When K<sub>3</sub>Na<sub>3</sub>NiO<sub>4</sub> (potassium sodium nickel oxide) (P6<sub>3</sub>mc) is calculated with PBE+U, the net magnetization is 0.18 Bohr magnetons per atom.
When PtCoCu<sub>2</sub> intermetallic (R3m) is calculated with optB88-vdW, the net magnetization is 0.46 Bohr magnetons per atom.
When Fe<sub>7</sub>Pt intermetallic (Im-3m) (in the unit cell of Fe<sub>7</sub>Co) is calculated with WC, the net magnetization is 1.94 Bohr magnetons per atom.
We ran r2SCAN on LaCrTeO6 (P-31c) (+2.25% uniaxial strain along [11-20]) and found that its net magnetization is 0.33 Bohr magnetons per atom.
We ran LAK on Pb2FeBiO6 (P4/mmm) (on the lattice of Pb2FeNbO6) and found that its net magnetization is 0.46 Bohr magnetons per atom.
When Fe2RhCo (Cmmm) (+0.5% biaxial strain in the (100) plane) is calculated with PBEsol, the net magnetization is 2.09 Bohr magnetons per atom.
When K<sub>3</sub>FeF<sub>6</sub> (potassium iron fluoride) (Fm-3m) is calculated with mBJ, the net magnetization is 0.50 Bohr magnetons per atom.
When TiCrN<sub>2</sub> (titanium chromium nitride) (R-3m) is calculated with r²SCAN+rVV10 (remark: doubtful), the net magnetization is 0.51 Bohr magnetons per atom.
We ran PBE+D3(BJ) on WVS2Te2 (#156) and found that its net magnetization is 0.12 Bohr magnetons per atom.
We ran PBE+D3(BJ) on VSSe (P-6m2) and found that its net magnetization is 0.26 Bohr magnetons per atom.
We ran LDA on TiFe6Ge6 (P6/mmm) and found that its net magnetization is 0.64 Bohr magnetons per atom.
When VMnP (vanadium manganese phosphide) (P4/nmm) (+3% equibiaxial strain in (110)) is calculated with PBE (remark: doubtful), the net magnetization is 0.36 Bohr magnetons per atom.
We ran WC on TaMn<sub>2</sub>Al intermetallic (Fm-3m) and found that its net magnetization is 0.50 Bohr magnetons per atom.
When CaNi<sub>2</sub>Ga<sub>2</sub>Al intermetallic (Cmcm) is calculated with PBE, the net magnetization is 0.00 Bohr magnetons per atom.
We ran LDA on MnRhHg<sub>2</sub> intermetallic (Fm-3m) (under 3 GPa) and found that its net magnetization is 0.90 Bohr magnetons per atom.
We ran LAK on MnPtNi<sub>6</sub> intermetallic (P4/mmm) and found that its net magnetization is 1.10 Bohr magnetons per atom.
We ran PBE+U on CoZnGeO<sub>4</sub> (Pnma) and found that its net magnetization is 0.00 Bohr magnetons per atom.
We ran PBE+U on Bi2RuFeO6 (R3) (+3.6% uniaxial strain along [0001]) and found that its net magnetization is 0.59 Bohr magnetons per atom.
We ran LDA on Ti<sub>2</sub>CrN<sub>3</sub> (titanium chromium nitride) (P-3m1) and found that its net magnetization is 0.30 Bohr magnetons per atom.
When cesium manganese iodide (CsMnI<sub>3</sub>) (P6<sub>3</sub>/mmc) (-1.2% equibiaxial strain in (0001)) is calculated with PBE, the net magnetization is 0.00 Bohr magnetons per atom.
We ran PBE on RuCoSnAl intermetallic (P4mm) (in the unit cell of RuCoGaAl) and found that its net magnetization is 0.05 Bohr magnetons per atom.
We ran PBE+U on CoNiO2 (R-3m) and found that its net magnetization is 0.25 Bohr magnetons per atom.
We ran PBE+U on LiV<sub>6</sub>O<sub>15</sub> (lithium vanadium oxide) (Cm) and found that its net magnetization is 0.04 Bohr magnetons per atom.
When cubic perovskite potassium nickel trifluoride (+0.75% equibiaxial strain in (001)) is calculated with PBEsol+U (remark: not the ground state), the net magnetization is 0.40 Bohr magnetons per atom.